polar orthorhombic (Pca21) HfO2 with Be on 3.12% of the cation sites and compensating vacancies on 1.56% of the O sites, (111) film at -2% biaxial strain, one quasi-random Hf31BeO63 cell, uniform polarization reversal with the polar and spacer layers swapping roles; r2SCAN+rVV10; mean travel of the anions relative to the cations 0.531 Å; effective charge of an anion over its travel -1.99 e